{"formula": "SiH₂ adsorbate on the silicon-terminated (111) face of TiSi₂ in the C54 structure", "xc": "rev-vdW-DF2", "shortest bond from adsorbate Si to surface Si [Å]": 2.46, "shortest bond from adsorbate Si to surface Ti [Å]": 2.59, "Si-H bond length within the adsorbate [Å]": 1.50}
{"formula": "SiI/MoSi₂(112) adsorption system (tetragonal phase, Si-terminated, 7.3 Si/nm² preadsorbed)", "case": "cell cross-section 1.24 nm^2", "xc": "rev-vdW-DF2", "remark": "the surface itself rearranges; the layer rearranges into a lower form than its reference; an adsorbed state may be short-lived; the search may have missed a lower arrangement of the layer", "shortest bond from adsorbate Si to surface Si [Å]": 2.38, "Si-I bond length within the adsorbate [Å]": 2.64}
{"formula": "SiHCl2 adsorbed on Si-terminated ZrSi2(021) (axes c < a < b)", "xc": "rev-vdW-DF2", "shortest bond from adsorbate Si to surface Si [Å]": 2.31, "shortest bond from adsorbate Si to surface Zr [Å]": 2.98, "shortest bond from adsorbate H to surface Zr [Å]": 2.15, "Cl-Si bond length within the adsorbate [Å]": 2.06, "Si-H bond length within the adsorbate [Å]": 1.56}
{"formula": "SiH₃SiH₂ coadsorbed with a pre-existing acetylacetonate adlayer (1.9 acac per nm²) on a Ni/Si-terminated NiSi(111) slab", "case": "1.54 nm² cell, acac: acetylacetonate", "xc": "rev-vdW-DF2", "shortest bond from adsorbate Si to surface Si [Å]": 2.39, "longest Si-H bond length within the adsorbate [Å]": 1.50, "Si-Si bond length within the adsorbate [Å]": 2.36}